| crystal | space group | system | functional | remark | result |
|---|---|---|---|---|---|
| the gas-phase silylation GeCl4 + SiH4 → GeCl3SiH3 + HCl | - | - | PW6B95-D3(BJ)//ωB97X-D3(BJ) | not checked against measurements | molar reaction enthalpy Δ_rH at T = 298 K 32.5 kJ mol⁻¹ |
| B2 AgMg | No. 221 | - | PBEsol + Boltzmann transport with electron-phonon scattering | the same calculation in r2SCAN missed its lab check on Hall coefficients for a constant mean free path | ordinary low-field Hall coefficient R_H at 295 K (negative for electrons) 0.414 ×10⁻¹⁰ m³/C; Hall mobility limited by electron-phonon scattering at T = 295 K 11 cm²/(V s) |
| alpha-Al2O3 | R-3c | Sn on Al's site, charge 0, spin 1/2, about C3 symmetry, nucleus: O with 4 Al at 1.82 to 2.00 Å, 4.21 Å from the atom with the most spin, mean of 3 alike | hybrid DFT (HSE06) | this charge is never the stable one; the sign means little, as η is near 1 | e²qQ/h for ¹⁷O -2.16 MHz; asymmetry parameter of the electric-field-gradient (EFG) tensor 0.99 |
| gas-phase dissociative ionization e⁻ + Si(CH2SiMe3)Cl3 → SiCl3⁺ + CH2SiMe3 + 2 e⁻ | - | - | PBE0-D3(BJ)//ωB97X-D3(BJ) | not checked against measurements | reaction threshold energy from thermochemistry at 0 K 11.88 eV |
| the gas-phase reaction SnMe(NMe2)3 → Sn(NMe2)3 + Me | - | - | a collision-limit estimate on r²SCAN-D4//PBE0-D3(BJ) | not checked against measurements | log10 of the upper-bound first-order rate constant (s⁻¹) in the high-pressure limit at 200 °C -5.3; log10 of the upper-bound first-order rate constant (s⁻¹) in the high-pressure limit at 300 °C -1.2; log10 of the upper-bound first-order rate constant (s⁻¹) in the high-pressure limit at 400 °C 1.7 |
| Ce-doped m-ZrO₂ (P21/c), 12.5 cat% Ce | - | clamped to the polar phase's (111) plane at +2% biaxial strain, in its own lowest orientation, one quasi-random Zr28Ce4O64 cell | DFT (LDA) | not checked against measurements | average low-frequency dielectric constant at constant strain 23.0; static ε_zz at fixed strain, z along the film normal, the long axis at about 55° and the twofold axis at about 55° to z, and z within the obtuse angle 23.6; ε_∞ (mean) 5.78; smallest principal value of ε_r^S (static) 20.5; intermediate principal static dielectric constant at constant strain 23.4; highest principal component of the static clamped-strain permittivity 25.0 |
| Al | Fm-3m | Ca on Al's site at the intrinsic stacking fault on (111) | r²SCAN (VASP) | - | defect relaxation volume away from the fault, in the bulk-like region 17.5 Å³ |
| AlCp adsorbed on Al-terminated γ-TiAl(110) | - | - | r²SCAN+rVV10//rev-vdW-DF2 | the same calculation in rev-vdW-DF2 missed its lab check on binding energies; the slab's lower magnetic state isn't used | Gibbs adsorption energy within the harmonic approximation at 200 °C and 10 Pa -1.23 eV; Gibbs adsorption energy within the harmonic approximation at 300 °C and 10 Pa -0.99 eV; Gibbs adsorption energy within the harmonic approximation at 400 °C and 10 Pa -0.75 eV |
| isolated Zr⁰–Os⁰ atom pair | - | lowest electronic state found, relative to the separate atoms | scalar-relativistic MP2 | not checked against measurements; lacks spin-orbit coupling, which matters here; less sure, as one determinant describes the pair poorly | interaction energy at a separation of 1.3 Å 43.24 eV; interaction energy at a separation of 1.4 Å 22.14 eV |
| 1T-TiTe2 | P-3m1 | r2SCAN structure | PBEsol + Boltzmann transport with a constant relaxation time | the same calculation in r2SCAN missed its lab check on Hall coefficients for a constant mean free path; without dispersion, so weakly bound layers or chains may lie too far apart; the lattice has imaginary phonons at 295 K in one or more functionals; the mean Hall coefficient's sign depends on the scattering that is assumed; so anisotropic that a polycrystal's value can lie far from the mean | ordinary Hall coefficient R_0 at 295 K in a weak field parallel to a (negative for electron-like carriers) -0.204 ×10⁻¹⁰ m³/C; low-field ordinary Hall coefficient R_H at 295 K for B ∥ c 11.7 ×10⁻¹⁰ m³/C; low-field ordinary Hall constant at 295 K, averaged over field directions (positive if hole-like) 3.77 ×10⁻¹⁰ m³/C |
| monoclinic (P21/c) Hf0.5Zr0.5O2 with Dy on 12.5% of the cation sites and compensating vacancies on 3.12% of the O sites | - | stress-free, one quasi-random Hf14Zr14Dy4O62 cell | r²SCAN+rVV10 | - | effective coordination number around Dy 6.6; average first-shell bond length of Dy 2.288 Å; effective coordination number around Hf 6.5; average first-shell bond length of Hf 2.119 Å; effective coordination number around Zr 6.5; average first-shell bond length of Zr 2.137 Å |
| CuAl | C2/m | randomly placed Al atoms on Cu sites, 3.0 per 100 lattice sites, or 6% of the Cu sites, atoms at rest, averaged over directions | PBEsol + Kubo-Greenwood | not checked against measurements; the extrapolation to zero broadening is over 20% unsure | ρ_0 8.5 μΩ-cm; concentration-normalised residual resistivity of the defects 2.8 μΩ cm per % of sites |
| clean NiAl(110) | - | etch step NF3(g) → F (on 1 Al) + 2 F (each on 2 Al) + N (on 2 Al and 2 Ni) (NF3 breaking its N-F bond), 0.92 nm² cell | r²SCAN+rVV10 | - | TS Bader partial charge on the reacting N atom 0.62 e; TS Bader partial charge on the reacting F atom -0.38 e |
| bare Mo(110) | - | ordered monolayer of the thiol C11H24OS (R-SH → RS* + ½ H2, R = 11-hydroxyundecyl), 4.77 molecules per nm², 1 per cell | BEEF-vdW on rev-vdW-DF2 geometries | not checked against measurements | grafting energy per molecule from the vapour onto the ungrafted surface (favourable when negative) -2.88 eV; work function of the surface without the monolayer 4.79 eV |
| amorphous InGaZnO4 with 6.9 OH per nm² | - | surface Ga atom (bonded to 3 O, and to C of the adsorbate; 1.9 Å below the adsorbate-free surface's top heavy atom) beside reacted AlMe3 (split into C2H6Al (on O) and CH3 (on Ga)), coverage 0.86 per nm² | r²SCAN on r²SCAN+rVV10 geometries | one small patch, and a learned potential made the glass; the surface is metastable, as it has a lower form; other products may be lower | Ga Bader charge (ground state) 1.65 e; Bader charge on core-ionised Ga, counting the hole's positive charge 2.01 e |
| amorphous multicomponent oxide with In, Ga and Zn cations in a mole ratio of 2:1:1 | - | Ga atom (bonded to 4 O; 3.89 Å from the defect) at interstitial H (charge -1; as H on metal; nearest metals Zn at 1.6 Å, Ga at 1.8 Å, In at 3.0 Å, In at 3.2 Å and Zn at 3.3 Å) | DFT (r2SCAN) | not checked against measurements; a learned potential made the glass; usually not the lowest form at this charge; without the cell's charged background, about 0.2 eV higher per unit of positive charge; with the core hole its sign may differ | Ga 1s binding energy shift without final-state effects, relative to the Ga average in the defect-free film -0.28 eV; initial-state ΔBE(Ga 1s) vs. the same atom without the defect -0.16 eV |